Simulation summary

At the DFT (r2SCAN) level, an O atom (bonded to 3 In and 1 Ga; 3.78 Å from the defect) at interstitial H (charge -1; as H on metal; nearest metals Zn at 1.8 Å, In at 1.8 Å, Ga at 2.3 Å, Zn at 2.6 Å and In at 3.5 Å) in a-InGaZnO (In:Ga:Zn = 3:1:2) (remark: such values missed their lab check; a learned potential made the glass; usually not the lowest form at this charge) shows a C_Q(¹⁷O) of 2.28 MHz and a quadrupolar asymmetry of 0.07.
At the transition-state theory on r2SCAN+rVV10 level, dicarbonyl(cyclopentadienyl)(ethyl)ruthenium adsorbed on a full inhibitor layer of (dimethylamino)trimethylsilane (bound by SiMe3(NMe2) → SiC5H14N* + ½ H2; 1.9 per nm²), less one molecule per cell, on bare Ru(0001) (1.57 nm² cell) (remark: not checked against measurements; with estimated vibrations) shows an Arrhenius desorption activation energy of the intact molecule at 250 °C of 3.29 eV, a log10 of the prefactor of molecular desorption in s⁻¹ at 250 °C of 19.9, a log10 of the molecular desorption rate constant in s⁻¹ at 150 °C of -19.3, a log10 of the molecular desorption rate constant in s⁻¹ at 250 °C of -11.8 and a log10 of the molecular desorption rate constant in s⁻¹ at 350 °C of -6.7.
According to rev-vdW-DF2, the dissociation of adsorbed CH$_3$NH into adsorbed CH$_2$NH and H on the Al/Co-terminated CoAl(110) surface has a TS C···H distance (bond cleavage) of 1.53 angstrom, a modulus of the imaginary harmonic frequency of the transition structure on a rigid slab of 759 cm^-1, a transition-state net Bader charge of the adsorbate of -0.86 e and a ZPE correction to E$_a$,fwd of -0.14 eV.
At the DFT-PBEsol level, diffusion of Nb-site Zn via Nb vacancies in body-centered cubic Nb (path: the lowest for long-range travel) (remark: an unconfirmed saddle; this method missed its lab check) shows a migration volume (positive if pressure raises the barrier) of 2.0 Å^3.